DFT results

Crystal  System  Method  Remark  Ru 3d5/2 XPS peak position on a Fermi-referenced binding-energy scale calibrated with one measured line [eV]  Binding energy offset of the ruthenium 3d5/2 photoemission peak from the substrate's own peak [eV]  Ru 3d5/2 initial-state shift vs. the substrate line [eV]  Final-state term of ΔE$_B$(Ru 3d5/2) relative to the substrate peak [eV]
pristine ruthenium (0001) substrate  surface Ru atom (bonded to H and 9 Ru; level with the adsorbate-free surface's top heavy atom; one of 4 alike) beside reacted SiH3Cl (split into ClSi (on Ru) and 3 × H (on Ru)), coverage 0.99 per nm²  r2SCAN ΔSCF on r2SCAN+rVV10 geometries  its lab check passed, but had no case like this; other products may be lower  279.69  -0.30  -0.24  -0.06